First-principles data

[vdW-DF-cx] hexagonal intermetallic Pt₂AuCu (P6₃/mmc): DOS within ~0.2 eV of E_F = 0.499 states/eV per atom
[r2SCAN] orthorhombic intermetallic Hf₃V₂W₄ (Immm): DOS within ~0.4 eV of E_F = 0.989 states/eV per atom, excess enthalpy over a mechanical mixture of I4/mmm Hf₅W₄ and I4/mmm V₅W₄ = 10.01 meV per atom
[HSE06] tetragonal Al₇PSb₆ (I-4m2), V(Al)⁰ (site 1 of 4), vs. pure elements, 28 atoms/cell (remark: doubtful: it includes the strain energy of another functional's geometry): formation energy E_f = 3.31 eV
[r2SCAN] monoclinic indium gallium aluminum nitride InGaAl₂N₄ (Pm), V(N)⁰ (site 1 of 8), vs. pure elements, 32 atoms/cell: formation energy E_f = 4.92 eV
[HSE06] (11-20)-oriented rhombohedral sodium terbium sulfide NaTbS₂ surface (R-3m), 4.0 Å thick film: magnetization M = 1.50 Bohr magnetons per atom
[PBEsol] (0 0 1)-oriented monoclinic Mg₂GeSi₂O₈ surface (C2/m), 7.6 Å thick film: E_surf = 1.47 J/m^2
[r2SCAN] YCoC (P42/mmc): unit-cell parameter a = 3.634 Å, lattice parameter c = 6.911 Å [measured: a = 3.65, c = 6.864 Å]
[PET-MAD-S 1.6+D3(BJ) (machine-learned potential)] monoclinic cadmium zinc selenide Cd₇ZnSe₈ (Cm), V(Se)⁰ (site 8 of 8), vs. pure elements, 32 atoms/cell: formation energy E_f = 2.82 eV
[PBEsol] Ti₂GaC MAX phase (P6₃/mmc), W(Ga), 1/8 substitution: substitution energy E_sub = 2.97 eV
[WC] trigonal TiNb₃C₂As₂ (P3m1): DOS within ~0.4 eV of E_F = 0.316 states/eV per atom
[r2SCAN+rVV10] CeTi2O6 (P-31m), (11-20) surface, 10.1 Å film: E_surf = 1.29 J/m^2
[SCAN] rhombohedral lead zinc telluride PbZnTe₂ (R3m), nanosheet, number of layers: 3 (remark: doubtful): CBM depth below vacuum = 4.49 eV